When LaThSbS (space group R3m) is calculated with rev-vdW-DF2, the cell volume per atom is 28.3 Å³ per atom.